| Crystal | Space group | Case | Functional | Distance from Se to Al (the 4 nearest Al) [Å] | Stretching force constant between Se and Al (the 4 nearest Al) [eV/Å²] |
|---|---|---|---|---|---|
| zinc-blende AlAs | F-43m | Se on As's site, charge +1 | HSE06 | 2.55 | 2.9 |